First-principles data

formula & system & functional & remark & result \\
\hline
amorphous HfO₂ with 6.7 OH per nm² plus the O-MoOF₃* groups left by O-H* + MoOF₄ → O-MoOF₃* + HF & H2 adsorbed, 1.19 nm² supercell & transition-state theory on r2SCAN+rVV10 & not checked against measurements; one patch of a glass that a learned potential made; the precursor's own reaction is doubtful & log10 of the rate constant for non-dissociative desorption in s⁻¹ at 350 °C 13.1; log10 of the rate constant for non-dissociative desorption in s⁻¹ at 450 °C 13.0 \\
bare (100) face of TiN & reaction RuO4 → RuO3* + O* at a full inhibitor layer of 2,2,6,6-tetramethyl-3,5-heptanedione (enol) (bound by Hthd → C11H19O2* + ½ H2; 1.7 per nm²), 1.78 nm² supercell & r2SCAN+rVV10 & not checked against measurements; its electronic state is in doubt; other bonds change too & reaction energy before product desorption, relative to the separated reactants -8.89 eV \\
amorphous SiO2 with 4.1 OH per nm² & reaction O-[C3H9Si]* + Ir(MeCp)(chd) → O-Ir(chd)* + [C3H9Si]MeCp (Ir(MeCp)(chd) = (1,3-cyclohexadiene)(methylcyclopentadienyl)iridium) at a full inhibitor layer of (dimethylamino)trimethylsilane (bound by SiMe3(NMe2) + H* → SiC3H9* + C2H7N; 2.8 per nm²), less one molecule per cell,, 1.45 nm² cell, gas at 10 Pa & transition-state theory on ωB97M-V//r2SCAN+rVV10 & not checked against measurements; from a constrained structure, not a true saddle; one patch of a glass that a learned potential made; the slab has a lower form; with estimated vibrations & log10(k/s⁻¹) from the adsorbed state at 250 °C -20.7 \\
bare (110) face of tungsten & dimethylbis(methylcyclopentadienyl)hafnium adsorbed on a full inhibitor layer of (dimethylamino)trimethylsilane (bound by SiMe3(NMe2) → SiC5H14N* + ½ H2; 2.0 per nm²), less one molecule per cell,, 1.48 nm² supercell & rev-vdW-DF2//r2SCAN+rVV10 & not checked against measurements & molecular ΔE_ads (negative for binding) -1.50 eV \\
bare (0001) face of ruthenium & triisobutylaluminium adsorbed on a full inhibitor layer of butanethiol (bound by BuSH → C4H9S* + ½ H2; 5.7 per nm²), 1.57 nm² supercell & transition-state theory on r2SCAN+rVV10 & not checked against measurements; with estimated vibrations & log10 of the rate constant for non-dissociative desorption in s⁻¹ at 150 °C 12.4 \\